First-principles data

Crystal  Space group  Functional  Remark  Formation enthalpy [eV atom⁻¹]
Zr2Mo2SiGe  P21/m  DFT-LDA  doubtful: it includes the strain energy of another functional's geometry  -0.69